Computed values

PBEsol+DMFT at 1200 K predicts that NaLaVO4 in P4/nmm (double counting: following, kelvin: 1200) has a magnetic ions' share of the states at the poorer edge of the gap by DMFT, taken as 0 if there is no gap or a wide band sets it of 0.0 %. PBEsol+DMFT at 600 K with a fixed double counting gives MnFeIr4 in P4/mmm (double counting: fixed, kelvin: 600) a magnetic ions' share of the states at the poorer edge of the gap by DMFT, taken as 0 if there is no gap or a wide band sets it of 0.0 %. PBEsol+DMFT at 600 K with a fixed double counting predicts that YFe4Pt2 in P4_2/mnm (double counting: fixed, kelvin: 600) has a magnetic ions' share of the states at the poorer edge of the gap by DMFT, taken as 0 if there is no gap or a wide band sets it of 0.0 % and a mean lasting moment of the Fe atoms by DMFT of 2.4 μB. PBEsol+DMFT at 600 K gives Ba2FeTaO6 in Cmmm (double counting: following, kelvin: 600) a magnetic ions' share of the states at the poorer edge of the gap by DMFT, taken as 0 if there is no gap or a wide band sets it of 0.0 %. PBEsol+DMFT at 600 K with a fixed double counting predicts that Co2IrPd2 in I4/mmm (double counting: fixed, kelvin: 600) has a magnetic ions' share of the states at the poorer edge of the gap by DMFT, taken as 0 if there is no gap or a wide band sets it of 0.0 %. PBEsol+DMFT at 600 K with a fixed double counting gives Hf3Co4NiB2 in P4/mbm (double counting: fixed, kelvin: 600) a magnetic ions' share of the states at the poorer edge of the gap by DMFT, taken as 0 if there is no gap or a wide band sets it of 0.0 %. PBEsol+DMFT at 600 K with no U on the anions predicts that Na5Lu3Fe2O10 in C2/m (double counting: following, kelvin: 600) has a magnetic ions' share of the states at the poorer edge of the gap by DMFT, taken as 0 if there is no gap or a wide band sets it of 0.0 %. PBEsol+DMFT at 600 K with a fixed double counting gives BaCo3O6 in Cmcm (double counting: fixed, kelvin: 600) a magnetic ions' share of the states at the poorer edge of the gap by DMFT, taken as 0 if there is no gap or a wide band sets it of 0.0 %.